Crystal & Space group & Case & Functional & Remark & RI at 589 nm \\
\hline
GeIr & No. 62 & - & r2SCAN meta-GGA & doubtful & 3.493 \\
CdHgSe$_{2}$Sn$_{2}$ & No. 49 & superlattice period 1 + 1 & SCAN & doubtful & 3.940 \\